Simulation summary

1. Ba5CaSr2Ta4O18 in P-6: MACE-MPA-0 (machine-learned potential) (remark: doubtful: the cell and its end members may not have kept one structure) energy of mixing from Ba3SrTa2O9 and Ca3SrTa2O9 in the P63/m structure 29.43 meV/atom